DFT-r2SCAN gives a (10-14) slab of B7O3N5 (space group R3m, No. 160) a γ_surf of 1.5 J/m².

r2SCAN+U predicts that KFePtO4 (space group Pmc21, No. 26) has a volume of 12 Å^3/atom.

r2SCAN+rVV10 predicts that LiZr2RhIrCuSn2 (space group P-4m2, No. 115) has a volume of 17 Å^3/atom.

r2SCAN+rVV10 predicts that Ag3Cd3Ga11Te20 (space group R3, No. 146) has a shear modulus G of 15 GPa and an elastic modulus (E) of 38 GPa.

DFT-r2SCAN gives LiHf3N4 (space group Pm-3m) a volume of 11 Å^3/atom.

DFT-r2SCAN predicts that Cr3Al2Ge4 (space group Fdd2, No. 43) has a magnetic moment per atom of 0.0 Bohr magnetons per atom.

DFT-r2SCAN predicts that Gd2WO6 (space group P212121, No. 19) (remark: without LO-TO splitting) has a highest phonon wavenumber at q = 0 (without LO–TO splitting) of 834 cm⁻¹.

r2SCAN0 gives Y2ZrO5 (space group Cmcm, No. 63) a calculated minimum direct band gap of 6.92 eV and a volumetric mass density of 4.69 g/cc.